Relaxed structures from a DFT study of interstitial O near the interface of orthorhombic Hf0.5Zr0.5O2(100) on amorphous SiO2

They can include metastable forms and reference structures, such as a clean host or a free molecule. Learned potentials proposed many of the starting structures, and made any amorphous part.

A periodic cell (Hf50O349Si74Zr50, charge +2), relaxed in HSE06:
523
Lattice="11.3553 11.343 0 -11.2586 11.343 0 0 0 25.8547" pbc="T T T"
O -1.625 7.973 0.013
O -1.562 19.33 0.033
O -0.119 10.26 0.057
O 2.937 17.347 0.146
O -0.045 21.595 0.076
O 2.868 5.998 0.181
O 4.946 7.648 0.237
O -6.346 7.654 0.247
O -4.517 12.418 0.185
O 6.794 12.397 0.179
O 0.33 6.768 0.324
O 7.264 8.837 0.251
O -4.035 8.853 0.282
O -1.948 13.231 0.285
O 9.362 13.215 0.278
O 0.406 18.129 0.324
O -8.841 10.929 0.396
O 2.443 10.917 0.372
O -6.36 15.476 0.417
O 4.953 15.475 0.411
Hf 1.085 4.961 0.943
Zr -2.135 15.469 0.948
Zr -2.194 4.109 0.953
Hf 3.552 9.286 1.042
Zr -8.834 13.178 0.956
Zr 2.462 13.173 0.953
Hf 1.153 16.321 0.951
Hf -7.74 9.294 1.065
Zr -0.015 8.589 1.19
Zr 0.041 19.931 1.219
Zr 4.649 5.843 1.295
Zr -4.473 10.702 1.286
Zr 6.836 10.679 1.279
Zr 4.696 17.183 1.291
Hf -3.078 7.393 1.409
Hf -0.798 11.946 1.439
Hf 10.515 11.944 1.442
Hf -5.338 14.129 1.371
Hf 5.966 14.119 1.361
Hf -3.028 18.741 1.405
O -0.398 3.7 1.849
O -2.518 10.749 1.766
O 8.794 10.742 1.761
O -7.009 12.961 1.802
O 4.291 12.961 1.788
O -4.721 6.206 1.882
O 1.853 8.458 1.891
O -0.343 15.065 1.852
O -4.667 17.55 1.876
O 1.915 19.811 1.906
O 2.023 3.413 2.445
O -5.971 10.098 2.43
O 5.322 10.097 2.408
O -3.56 14.676 2.437
O 7.734 14.671 2.436
O 0.937 1.093 2.468
O 0.977 12.438 2.466
O 2.068 14.75 2.455
O -2.419 5.609 2.595
O -1.395 7.93 2.56
O 3.249 16.935 2.65
O -2.366 16.959 2.598
O -1.354 19.277 2.576
O 3.23 5.596 2.675
O -7.145 7.926 2.678
O 4.154 7.931 2.661
O -0.276 10.231 2.692
O -0.225 21.574 2.708
O -4.773 12.375 2.756
O 6.528 12.368 2.751
O 0.716 6.145 2.939
O 0.758 17.511 2.946
O -3.81 8.678 2.987
O 7.488 8.702 2.961
O -8.28 10.751 3.048
O 3.015 10.756 3.034
O -5.952 15.386 3.015
O 5.342 15.391 3.008
O -1.513 1.63 3.11
O -1.459 12.98 3.111
Zr 0.263 2.852 3.612
Zr -4.25 5.121 3.648
Zr 2.423 7.331 3.607
Zr -6.656 11.859 3.622
Zr 4.64 11.857 3.606
Zr 0.311 14.195 3.613
Zr -4.195 16.465 3.649
Zr 2.475 18.675 3.618
Zr -2.037 9.697 3.72
Zr 9.266 9.702 3.722
Hf 3.437 4.086 4.017
Hf -0.994 6.301 4.008
Hf -5.65 8.598 3.974
Hf 5.651 8.6 3.957
Hf -10.041 10.887 3.987
Hf 1.258 10.888 3.98
Hf -3.299 13.164 4.02
Hf 8 13.163 4.018
Hf 3.482 15.426 4.011
Hf -0.948 17.651 4.021
O -0.955 4.251 4.525
O -5.467 6.544 4.489
O 5.848 6.547 4.481
O 1.269 8.806 4.508
O -3.191 11.112 4.542
O 8.117 11.115 4.543
O -7.734 13.341 4.483
O 3.568 13.342 4.474
O -0.891 15.598 4.54
O 1.323 20.145 4.533
O 0.524 1.289 5.029
O 5.079 10.354 5.028
O 0.572 12.633 5.039
O 2.769 5.827 5.125
O -1.721 8.099 5.054
O -6.228 10.354 5.057
O -3.941 14.912 5.064
O 7.357 14.912 5.063
O 2.814 17.163 5.117
O -1.673 19.446 5.068
O 1.692 3.559 5.228
O -2.828 5.833 5.221
O 1.741 14.899 5.246
O -2.769 17.175 5.234
O -7.35 8.087 5.289
O 3.965 8.089 5.265
O -0.581 10.386 5.274
O -5.05 12.648 5.344
O 6.253 12.649 5.349
O -0.534 21.727 5.284
O 0.198 6.545 5.711
O -4.327 8.839 5.687
O 6.984 8.834 5.671
O -8.814 11.1 5.72
O 2.487 11.103 5.718
O -6.554 15.622 5.711
O 4.747 15.619 5.717
O 0.249 17.89 5.73
O -2.066 13.382 5.761
O 9.232 13.384 5.755
Zr -2.19 4.094 6.285
Zr 4.592 6.356 6.271
Zr 0.093 8.637 6.257
Zr -4.43 10.901 6.283
Zr 6.857 10.898 6.276
Zr 2.373 13.147 6.281
Zr -8.94 13.153 6.271
Zr -2.129 15.434 6.296
Zr 4.635 17.688 6.276
Zr 0.129 19.983 6.269
Hf 1.377 5.15 6.642
Hf -3.166 7.432 6.575
Hf -7.638 9.694 6.622
Hf 3.661 9.689 6.603
Hf -0.869 11.988 6.605
Hf 10.414 11.988 6.598
Hf -5.376 14.245 6.648
Hf -3.123 18.78 6.587
Hf 5.917 14.237 6.661
Hf 1.421 16.482 6.65
O -4.876 6.271 7.126
O 1.937 8.579 7.13
O -4.811 17.6 7.115
O -0.352 4.006 7.161
O -2.614 10.863 7.187
O 8.676 10.866 7.193
O -7.106 13.116 7.207
O 4.192 13.119 7.2
O -0.304 15.353 7.205
O 1.96 19.972 7.198
O 0.827 1.14 7.572
O -1.403 7.981 7.637
O 0.89 12.502 7.614
O 3.16 5.676 7.69
O -5.87 10.254 7.705
O 5.414 10.254 7.65
O -3.611 14.796 7.718
O 7.679 14.805 7.724
O 3.191 17.031 7.687
O -1.358 19.317 7.663
O -2.522 5.71 7.835
O -0.25 10.238 7.822
O -0.233 21.566 7.841
O 2.001 3.409 7.922
O -7.038 8.007 7.891
O 4.286 7.997 7.864
O -2.458 17.052 7.864
O -4.726 12.529 7.97
O 6.579 12.526 7.992
O 2.046 14.764 7.957
O 0.771 6.291 8.333
O -3.766 8.574 8.332
O 7.54 8.598 8.33
O -8.21 10.879 8.344
O 0.815 17.659 8.348
O -1.527 1.786 8.421
O 3.082 10.844 8.369
O -1.464 13.129 8.428
O -5.987 15.341 8.405
O 5.305 15.342 8.427
Zr 0.176 2.922 8.92
Zr -4.349 5.246 8.906
Zr 2.509 7.458 8.866
Zr -2.05 9.752 8.869
Zr 9.209 9.768 8.866
Zr -6.504 12.028 8.927
Zr -4.304 16.585 8.902
Zr 2.544 18.774 8.872
Zr 4.799 12.001 8.952
Zr 0.251 14.245 8.961
Hf 1.238 10.847 9.146
Hf -10.068 10.87 9.096
Hf -1.084 6.44 9.168
Hf -1.032 17.791 9.193
Hf 3.441 4.087 9.31
Hf -5.555 8.695 9.262
Hf 5.709 8.729 9.28
Hf -3.302 13.283 9.327
Hf 7.984 13.308 9.344
Hf 3.493 15.399 9.353
O 1.228 8.798 9.646
O -5.593 6.65 9.699
O 5.737 6.641 9.685
O -0.98 4.379 9.819
O 1.349 20.158 9.796
O -0.847 15.773 9.898
O -3.033 11.276 9.952
O 8.346 11.316 10.004
O 3.609 13.331 10.001
O -7.673 13.372 9.975
O 0.683 1.265 10.054
O 0.678 12.572 10.139
O 2.746 5.858 10.245
O -1.691 8.181 10.224
O 5.185 10.492 10.239
O -6.251 10.467 10.348
O 2.807 17.18 10.26
O -1.614 19.542 10.269
O -2.877 6 10.391
O -0.581 10.4 10.357
O -3.924 15.06 10.399
O 7.362 15.083 10.41
O -2.805 17.337 10.411
O -0.517 21.765 10.37
O 3.914 8.225 10.53
O 1.629 3.58 10.603
O -7.424 8.204 10.561
O -5.043 12.797 10.602
O 6.265 12.824 10.639
O 1.683 14.886 10.641
O -4.29 9.003 10.944
O 7.042 8.991 10.94
O 0.011 6.573 11.004
O -8.963 10.964 10.954
O -6.569 15.685 11.022
O -2.151 2.252 11.145
O 2.294 10.87 11.126
O -2.061 13.565 11.123
O 4.722 15.681 11.076
O 0.2 18.039 11.051
Zr 4.463 6.429 11.428
Zr 0.144 8.679 11.436
Zr -9.069 12.981 11.447
Zr 0.101 20.111 11.431
Zr -2.249 4.316 11.493
Zr 2.261 12.91 11.523
Zr -2.208 15.626 11.508
Zr 4.533 17.748 11.488
Zr -4.423 11.016 11.666
Zr 6.718 10.997 11.686
Hf -1.156 11.802 11.673
Hf 9.965 11.794 11.656
Hf 1.242 5.293 11.841
Hf -3.049 7.58 11.83
Hf 1.259 16.59 11.842
Hf -3.051 18.911 11.833
Hf -7.582 9.793 11.857
O 6.388 6.397 12.149
Hf -5.342 14.406 12.059
Hf 5.988 14.416 12.118
O -4.884 6.393 12.152
O 1.837 8.226 12.258
Hf 3.359 9.5 12.308
O 0.274 1.473 12.541
O -0.422 3.993 12.501
O -0.392 15.327 12.541
O -2.759 11.181 12.597
O 8.421 11.169 12.623
O 0.379 12.846 12.645
O 2.027 20.137 12.644
O 3.032 5.806 12.82
O 2.941 17.36 12.81
O -1.396 8.214 12.866
O -0.29 10.337 12.94
O -7.725 12.211 12.852
O -1.383 19.515 12.89
O -0.394 21.671 12.946
O -2.492 5.834 12.989
O 3.513 12.39 13.002
O -2.484 17.152 12.989
O -6.056 10.391 13.106
O 5.156 10.431 13.075
O -5.109 12.626 13.102
O 6.12 12.644 13.145
O 1.91 3.236 13.224
O -6.642 7.747 13.189
O 4.62 7.764 13.161
O -3.818 15.169 13.204
O 7.54 15.182 13.224
O 1.957 14.673 13.293
Si 0.29 2.847 13.372
O -9.209 10.033 13.382
O -3.975 8.312 13.514
O 7.283 8.291 13.533
Si 0.354 14.233 13.455
O -6.745 14.681 13.518
Si 6.098 7.248 13.568
Si -5.155 7.261 13.573
O 4.603 14.822 13.564
Si -6.399 11.882 13.75
O 0.828 5.838 13.764
Si 4.835 11.877 13.799
O 0.792 17.202 13.782
Si -0.935 9.288 14.019
Si -1.042 20.635 14.031
Si -3.461 16.505 14.137
Si -3.449 5.178 14.152
O 2.722 9.846 14.164
Si 2.304 6.106 14.313
Si 2.255 17.476 14.349
Si 3.164 3.476 14.353
Si 3.247 14.87 14.389
O -4.768 6.051 14.616
O -8.668 9.82 14.648
O -4.793 17.366 14.6
O -0.219 2.615 14.831
O 0.337 8.7 14.799
O -0.213 14.014 14.897
O 0.233 20.085 14.865
O 2.912 4.851 15.144
O -2.06 9.601 15.133
O 9.083 9.611 15.126
O 2.979 16.271 15.132
O 2.563 7.422 15.183
Si 1.901 8.909 15.174
O -6.485 12.021 15.368
O 4.809 12.018 15.422
O -8.411 13.643 15.422
O 2.403 18.712 15.379
O -2.582 4.984 15.493
O 2.951 13.739 15.502
O -2.592 16.331 15.479
Si 1.677 20.126 15.529
O -10.928 11.581 16.048
O 0.425 11.642 16.023
Si -0.213 1.758 16.196
Si -0.213 13.102 16.235
Si -7.176 13.155 16.345
Si 4.179 13.182 16.395
O -1.842 18.715 16.44
O -1.77 7.346 16.458
O -6.247 14.486 16.503
Si -2.052 8.938 16.632
O -1.769 12.9 16.614
O 9.586 12.967 16.579
O 5.17 14.47 16.562
Si -2.229 20.286 16.623
Si -1.872 5.762 16.741
O 1.82 9.535 16.678
Si -1.911 17.124 16.73
O -0.471 5.01 17.045
O 1.553 20.771 16.995
O -0.507 16.386 17.068
Si 0.596 10.475 17.162
O 0.599 2.646 17.27
O 0.548 13.995 17.342
O -3.809 14.403 17.273
Si 0.357 21.857 17.29
O 7.591 9.116 17.382
O -3.475 9.152 17.426
O -0.805 9.662 17.39
O 7.579 14.347 17.436
O -1.053 21.065 17.437
Si -5.265 14.907 17.721
O -7.617 12.71 17.842
Si -2.612 13.51 17.847
Si 6.121 14.892 17.803
O 3.729 12.75 17.891
Si 8.831 13.481 17.907
Si -0.163 3.811 18.105
O -2.644 5.543 18.127
Si -0.236 15.174 18.131
O -5.224 16.476 18.128
O -2.7 16.929 18.103
O 6.181 16.474 18.164
O 0.95 11.262 18.53
O -10.81 11.441 18.596
O -1.486 3.082 18.719
O 8.364 12.183 18.719
O -3.256 12.307 18.694
O -1.594 14.46 18.684
Si -4.179 8.908 18.896
Si 6.928 8.897 18.878
Si -3.941 5.795 19.022
O -5.743 14.064 19.008
Si -4.001 17.144 18.995
O 5.603 14.077 19.093
O 5.327 9.039 19.191
O -5.792 9.055 19.189
O 0.728 4.337 19.313
O -3.951 7.37 19.284
O 7.192 7.369 19.277
Si -7.05 13.176 19.318
Si 4.289 13.186 19.37
O 0.643 15.68 19.357
O 1.239 6.912 19.717
O 1.334 18.225 19.677
O 7.654 9.936 19.871
O -3.46 9.95 19.901
Si 0.305 10.951 19.98
O -1.229 11.346 19.979
Si -2.812 11.423 19.968
O 0.742 20.73 19.971
O 0.448 9.369 20.146
Si 8.468 11.308 20.061
O -6.606 11.862 20.116
Si 0.26 22.244 20.1
O 4.729 11.869 20.164
O -3.84 5.06 20.45
Si 1.176 5.435 20.376
O -8.161 8.647 20.412
O 9.969 10.938 20.448
O -8.003 14 20.355
O 3.335 14.004 20.405
O -3.837 16.398 20.407
Si 1.182 16.774 20.38
O 2.995 8.758 20.471
Si 1.645 19.556 20.546
Si 1.47 8.241 20.616
Si -6.564 8.78 20.612
Si 4.601 8.79 20.64
O 2.652 5.11 20.912
O 2.644 16.419 20.926
O -10.32 11.761 21.196
O 0.998 11.781 21.159
O 7.918 12.218 21.246
O -6.185 15.634 21.218
O 5.105 15.734 21.231
O -3.252 12.197 21.291
Si 3.548 3.884 21.413
O 5.115 7.438 21.371
O -6.03 7.453 21.37
Si 3.6 15.25 21.44
O 0.201 5.479 21.674
O -6.237 9.945 21.693
O 5.016 9.927 21.721
Si -6.588 11.508 21.7
Si 4.699 11.497 21.743
Si -4.691 15.937 21.693
Si 6.616 15.958 21.714
O 0.214 16.896 21.674
O 1.012 7.919 22.136
O 1.097 19.318 22.058
O -4.014 14.593 22.255
O 7.223 14.583 22.276
O -8.011 11.758 22.367
O 3.272 11.763 22.386
Si -4.02 12.997 22.426
Si 7.233 12.991 22.447
O -5.523 12.415 22.505
Si -9.578 11.972 22.598
Si 1.704 11.993 22.577
O 5.747 12.383 22.595
Si 0.433 6.579 22.847
O -4.786 17.101 22.817
Si 0.5 18.006 22.824
O -4.795 5.755 22.867
Si -5.803 7.024 22.914
Si 5.438 7.004 22.898
O 3.326 3.645 23.006
O 3.394 15.006 23.035
O 1.368 2.099 23.192
O 1.412 13.468 23.178
O -0.93 6.718 23.693
O 4.083 6.651 23.687
O -10.057 10.887 23.71
O 1.2 10.914 23.687
O -0.845 18.142 23.701
O 4.161 18.05 23.658
O -5.099 8.217 23.778
O 6.159 8.197 23.751
O -3.197 12.735 23.799
O 8.115 12.729 23.786
O 1.677 17.61 23.84
O 1.601 6.192 23.88
Si 2.491 2.836 24.136
Si 2.535 14.185 24.139
Si 2.814 6.924 24.679
Si 2.895 18.303 24.664
O -7.95 13.082 24.979
O 3.339 13.076 24.978
O 2.657 8.454 25.174
O 2.735 19.824 25.186
Si -1.127 6.427 25.286
Si -5.408 8.679 25.273
Si 5.883 8.667 25.252
Si -10.152 11.085 25.291
Si 1.13 11.094 25.271
Si 7.981 13.232 25.288
Si -3.33 13.252 25.294
Si -1.053 17.795 25.284
O 1.863 3.57 25.497
O -0.633 4.783 25.544
O 1.913 14.919 25.505
O -0.564 16.151 25.539
O 5.215 10.092 25.642
O -6.081 10.103 25.659
O 7.495 14.732 25.658
O -3.81 14.753 25.66
O 0.6 1.208 25.804
O -2.668 5.885 25.847
O 0.635 12.558 25.802
O -2.601 17.244 25.835
